First-principles data

formula, space group, case, theory, remark, result, measured
Ti2Rh2SbAs, #115, -, GGA-PBEsol, -, bulk modulus 164 GPa, -
BaNi2Ga2, #139, -, HSE, -, calculated band-gap energy 0.00 eV, -
cadmium selenide, #152, -, GGA-PBEsol, doubtful, theoretical density 6.355 g/cm^3, CdSe (P63mc): density = 5.74 g/cm³ (300 K)
InAl2P3, #156, -, GGA-PBEsol, -, average volume per atom 22.0 Å3/atom, -
MgCd2ZnTe4, #82, -, r²SCAN+D3(BJ), doubtful: it includes the strain energy of another functional's geometry, formation energy per atom -0.64 eV/atom, -
NaSr2InI5Br, P1, -, r²SCAN, -, average volume per atom 43.9 Å3/atom, -
Ti2V3S4Se6, P3m1, on the lattice of Ti2Sn3S4Se6, HSE, -, average DOS within approximately ±0.4 eV of the Fermi level 0.275 states/eV per atom; spin polarisation in the vicinity of the Fermi level 73.38 %; highest spin moment of any atom 1.833 Bohr magnetons, -
YTiSb, P4/nmm, -, r²SCAN+SOC, -, average volume per atom 23.3 Å3/atom, -
Na2H6GeO6, #148, -, GGA-PBEsol, -, theoretical density 2.954 g/cm^3; average nearest-neighbor distance 1.250 Å; cell length a 6.016 Å; lattice parameter c 11.87 Å; ⟨d⟩ from the Na site to its 18 NNs 2.741 Å, -
Sc6Se3TeO2, #12, -, r²SCAN+D3(BJ), -, calculated band-gap energy 0.00 eV, -
HfNb3S6, #148, -, GGA-PBEsol, -, average volume per atom 20.3 Å3/atom, -
Ge5SSeTe3, #160, -, HSE, -, theoretical density 3.996 g/cm^3; average nearest-neighbor distance 2.638 Å; cell length a 3.810 Å; lattice parameter c 84.98 Å; ⟨d⟩ from the Ge site to its 4 NNs 2.891 Å, -
V2GaC MAX phase, -, -1.5% biaxial strain in the (0001) plane, r²SCAN, -, lattice strain Δd/d0 of the (0001) planes 1.155 %, -
CdGa2Te2Se2, #5, -, HSE, without LO-TO splitting, highest optical phonon frequency at Γ 240 1/cm, -
wurtzite beryllium telluride, -, -1.2% biaxial strain in the (0001) plane, r²SCAN, -, cell length a 3.941 Å; lattice parameter c 6.614 Å; theoretical density 5.099 g/cm^3; average nearest-neighbor distance 2.429 Å; shortest Be–X distance (X in the first shell) 2.429 Å; longest Be–neighbour distance in the first coordination sphere 2.458 Å, "unstrained BeTe (zincblende, F-43m): density = 5.09 g/cm³ (calculated density)"
CdZrZnSn, Pmmm, -, DFT-LDA, -, average DOS within approximately ±0.2 eV of the Fermi level 0.379 states/eV per atom; Fermi-surface average of vF 6.377 10⁵ m/s, -
Mo3IrRuAl3, P3m1, -, GGA-PBEsol, -, average volume per atom 15.4 Å3/atom, -
Si4C3Ge, I-42m, at 2.5 GPa, r²SCAN0, -, calculated band-gap energy 1.59 eV, -
GaAl2N2P, #156, -2.25% uniaxial strain along [11-20], GGA-PBEsol, -, room-temperature resistivity 43.4 uOhm cm, -
AuGeAs2, C2/m, +1% biaxial strain in the (100) plane, r²SCAN+SOC, -, average volume per atom 20.5 Å3/atom, -
CuSi2, #123, -, SCAN, -, calculated band-gap energy 0.00 eV, -
BaMgBiF, #129, -, r²SCAN, without LO-TO splitting, highest optical phonon frequency at Γ 272 1/cm, -
K3F2Br, #71, -, r²SCAN, -, CBM effective mass 0.48 m_0, -
B4N3P, Cm, -, LDA (VWN), -, calculated Eg^dir 0.928 eV, -
Cd3HgS4, P-43m, -, PET-MAD-S 1.6 (machine-learned potential), without LO-TO splitting, highest optical phonon frequency at Γ 286 1/cm, -
Ag2PdF3Br, #38, -, r²SCAN, -, CBM effective mass 0.90 m_0, -
ZnGa4P4S, #160, +1% biaxial strain in the (11-20) plane, HSE, -, calculated band-gap energy 2.22 eV, -
Ta4NiAl, #97, -, r²SCAN, -, average DOS within approximately ±0.2 eV of the Fermi level 0.903 states/eV per atom; Drude plasma energy ħω_p averaged over directions 3.186 eV; Drude ħω_p (ab-plane component) 3.187 eV; c-axis unscreened plasma energy 3.184 eV; direction-averaged ρλ 12.34 10⁻¹⁶ Ω m²; resistivity–mean free path product in the basal plane 11.87 10⁻¹⁶ Ω m², -
InSi, #63, -, LAK, -, average DOS within approximately ±0.4 eV of the Fermi level 0.404 states/eV per atom, -
CoPSe, Pmn21, -, HSE, doubtful, calculated Eg^dir 1.821 eV, -
CdIn2SnO6, R3, "+3% uniaxial strain along [1-100], other dimensions held", r²SCAN, -, average nearest-neighbor distance 2.118 Å; shortest Cd–X distance (X in the first shell) 2.222 Å; longest Cd–neighbour distance in the first coordination sphere 2.557 Å, -
BSF, #38, -, rVV10, -, average volume per atom 17.2 Å3/atom, -